Calculations on amorphous In70Zn13Ge11Al6 oxide with r2SCAN+rVV10 (remark: a learned potential made the glass) yield a density of 6.290 g/cm³, a Young's modulus of 97.7 GPa, a mean coordination of the cations of 5.28, a mean bond length of 2.085 Å and a formation energy of -1.84 eV/atom. With r2SCAN+rVV10, we obtain for amorphous Hf76Al16Ti8 oxide (remark: a learned potential made the glass) a density of 8.271 g/cm³, a Young's modulus of 136 GPa, a mean coordination of the cations of 6.07, a mean bond length of 2.053 Å and a formation energy of -3.61 eV/atom. With r2SCAN+rVV10, we obtain for non-crystalline (Al2O3)0.258(HfO2)0.453(SiO2)0.289 (remark: a learned potential made the glass) a density of 5.568 g/cm³, a Young's modulus of 126 GPa, a mean coordination of the cations of 5.06, a mean bond length of 1.913 Å and a formation energy of -3.32 eV/atom. With r2SCAN+rVV10, we obtain for non-crystalline (ZrO2)0.758(Ta2O5)0.161(La2O3)0.081 (remark: a learned potential made the glass) a density of 6.386 g/cm³, a Young's modulus of 112 GPa, a mean coordination of the cations of 6.46, a mean bond length of 2.152 Å and a formation energy of -3.51 eV/atom. Calculations on non-crystalline As40Sb11Se49 (at.%) with r2SCAN+rVV10 (remark: a learned potential made the glass) yield a density of 4.680 g/cm³, a Young's modulus of 17.0 GPa, a mean coordination of 2.55, a mean bond length of 2.499 Å and a formation energy of -0.0456 eV/atom. With DFT-r2SCAN, we obtain for amorphous Co75P19B6 (remark: a learned potential made the glass) a density of 7.955 g/cm³, a mean coordination of 11.6, a mean bond length of 2.442 Å and a formation energy of -0.110 eV/atom. With r2SCAN+rVV10, we obtain for non-crystalline (Ta2O5)0.77(ZrO2)0.23 (remark: a learned potential made the glass) a density of 7.261 g/cm³, a mean bond length of 1.978 Å and a formation energy of -3.09 eV/atom. Calculations on non-crystalline Ge22Si28Se50 (at.%) with r2SCAN+rVV10 (remark: a learned potential made the glass) yield a density of 3.806 g/cm³, a Young's modulus of 28.6 GPa, a mean coordination of 2.99, a mean bond length of 2.372 Å and a formation energy of -0.211 eV/atom. With r2SCAN+rVV10, we obtain for amorphous Sn54Zn46 oxide (remark: a learned potential made the glass) a density of 6.278 g/cm³, a Young's modulus of 114 GPa, a mean coordination of the cations of 5.26, a mean bond length of 2.040 Å and a formation energy of -1.68 eV/atom. Calculations on non-crystalline (ZrO2)0.25(ZnO)0.14(HfO2)0.06(TeO2)0.55 with r2SCAN+rVV10 (remark: a learned potential made the glass) yield a density of 5.563 g/cm³, a Young's modulus of 59.5 GPa, a mean coordination of the cations of 4.75, a mean bond length of 2.026 Å and a formation energy of -1.98 eV/atom. Calculations on non-crystalline (SnO2)0.497(Ga2O3)0.161(ZnO)0.261(Al2O3)0.081 with r2SCAN+rVV10 (remark: a learned potential made the glass) yield a density of 5.692 g/cm³, a Young's modulus of 123 GPa, a mean coordination of the cations of 5.08, a mean bond length of 1.981 Å and a formation energy of -1.96 eV/atom. With r2SCAN+rVV10, we obtain for non-crystalline Hf0.5Ba0.24Si0.18La0.08O0.824N0.597 (remark: a learned potential made the glass) a density of 7.093 g/cm³, a Young's modulus of 93.1 GPa, a mean coordination of the cations of 5.74, a mean bond length of 2.320 Å and a formation energy of -2.63 eV/atom. Calculations on non-crystalline (Al2O3)0.74(Na2O)0.26 with r2SCAN+rVV10 (remark: a learned potential made the glass) yield a density of 2.755 g/cm³, a Young's modulus of 102 GPa, a mean coordination of the cations of 4.49, a mean bond length of 1.970 Å and a formation energy of -3.01 eV/atom. Calculations on non-crystalline In15Te85 (at.%) with r2SCAN+rVV10 (remark: a learned potential made the glass) yield a density of 5.760 g/cm³, a Young's modulus of 20.4 GPa, a mean coordination of 2.77, a mean bond length of 2.872 Å and a formation energy of -0.0405 eV/atom. With r2SCAN+rVV10, we obtain for non-crystalline (HfO2)0.565(SiO2)0.387(Al2O3)0.047 (remark: a learned potential made the glass) a density of 6.159 g/cm³, a Young's modulus of 111 GPa, a mean coordination of the cations of 5.18, a mean bond length of 1.939 Å and a formation energy of -3.36 eV/atom. With r2SCAN+rVV10, we obtain for non-crystalline As49Se51 (at.%) (remark: a learned potential made the glass) a density of 4.468 g/cm³, a Young's modulus of 17.0 GPa, a mean coordination of 2.49 and a formation energy of -0.0184 eV/atom. With r2SCAN+rVV10, we obtain for non-crystalline Ge10Si11Te68Se11 (at.%) (remark: a learned potential made the glass) a density of 5.010 g/cm³, a Young's modulus of 19.1 GPa, a mean coordination of 2.50, a mean bond length of 2.616 Å and a formation energy of 0.00297 eV/atom. Calculations on non-crystalline Ga9Ge7Te84 (at.%) with r2SCAN+rVV10 (remark: a learned potential made the glass) yield a density of 5.563 g/cm³, a Young's modulus of 20.3 GPa, a mean coordination of 2.56, a mean bond length of 2.745 Å and a formation energy of 0.0122 eV/atom. With r2SCAN+rVV10, we obtain for amorphous Ti52Si48 oxide (remark: a learned potential made the glass) a density of 2.957 g/cm³, a Young's modulus of 74.6 GPa, a mean coordination of the cations of 4.52, a mean bond length of 1.761 Å and a formation energy of -3.10 eV/atom. Calculations on amorphous Si70Zr23Ca7 oxide with r2SCAN+rVV10 (remark: a learned potential made the glass) yield a density of 2.965 g/cm³, a Young's modulus of 76.0 GPa, a mean coordination of the cations of 4.57, a mean bond length of 1.832 Å and a formation energy of -3.13 eV/atom. With r2SCAN+rVV10, we obtain for non-crystalline (La2O3)0.7(Ta2O5)0.3 (remark: a learned potential made the glass) a density of 7.015 g/cm³, a Young's modulus of 87.3 GPa, a mean coordination of the cations of 6.75, a mean bond length of 2.374 Å and a formation energy of -3.57 eV/atom. With r2SCAN+rVV10, we obtain for non-crystalline (HfO2)0.71(Al2O3)0.29 (remark: a learned potential made the glass) a density of 7.236 g/cm³, a Young's modulus of 163 GPa, a mean coordination of the cations of 5.65, a mean bond length of 1.997 Å and a formation energy of -3.52 eV/atom. Calculations on non-crystalline As5Te27Se68 (at.%) with r2SCAN+rVV10 (remark: a learned potential made the glass) yield a density of 4.755 g/cm³, a Young's modulus of 14.6 GPa, a mean coordination of 2.14, a mean bond length of 2.508 Å and a formation energy of 0.0862 eV/atom. With DFT-r2SCAN, we obtain for a-Co56Fe23B21 (at.%) (remark: a learned potential made the glass) a density of 8.017 g/cm³, a mean coordination of 12.1, a mean bond length of 2.416 Å and a formation energy of 0.0143 eV/atom. Calculations on non-crystalline (HfO2)0.488(ZrO2)0.349(La2O3)0.163 with r2SCAN+rVV10 (remark: a learned potential made the glass) yield a density of 7.269 g/cm³, a Young's modulus of 115 GPa, a mean coordination of the cations of 6.58, a mean bond length of 2.232 Å and a formation energy of -3.73 eV/atom. With DFT-r2SCAN, we obtain for a-Fe70Co10B20 (at.%) (remark: a learned potential made the glass) a density of 7.465 g/cm³, a mean coordination of 12.3, a mean bond length of 2.470 Å and a formation energy of 0.0172 eV/atom. Calculations on non-crystalline (HfO2)0.883(Y2O3)0.117 with r2SCAN+rVV10 (remark: a learned potential made the glass) yield a density of 8.587 g/cm³, a Young's modulus of 149 GPa, a mean coordination of the cations of 6.44, a mean bond length of 2.156 Å and a formation energy of -3.77 eV/atom. Calculations on non-crystalline (HfO2)0.586(WO3)0.264(La2O3)0.098(Al2O3)0.052 with r2SCAN+rVV10 (remark: a learned potential made the glass) yield a density of 7.650 g/cm³, a Young's modulus of 94.6 GPa, a mean coordination of the cations of 6.16, a mean bond length of 2.128 Å and a formation energy of -3.29 eV/atom. With r2SCAN+rVV10, we obtain for amorphous IGTO (Ga:Sn:In = 39:32:29) (remark: a learned potential made the glass) a density of 6.228 g/cm³, a Young's modulus of 121 GPa, a mean coordination of the cations of 5.34, a mean bond length of 2.035 Å and a formation energy of -1.86 eV/atom. Calculations on non-crystalline (La2O3)0.695(ZrO2)0.305 with r2SCAN+rVV10 (remark: a learned potential made the glass) yield a density of 6.157 g/cm³, a Young's modulus of 88.5 GPa, a mean coordination of the cations of 6.51, a mean bond length of 2.406 Å and a formation energy of -3.69 eV/atom. With a learned potential, we obtain for non-crystalline (SiO2)0.883(Ta2O5)0.117 a density of 3.210 g/cm³, a number density of 63.97 atoms/nm³ and a mean coordination of the cations of 4.226. With r2SCAN+rVV10, we obtain for amorphous Ta72Si20Ti8 oxide (remark: a learned potential made the glass) a density of 6.127 g/cm³, a Young's modulus of 88.4 GPa, a mean coordination of the cations of 5.18, a mean bond length of 1.890 Å and a formation energy of -3.03 eV/atom.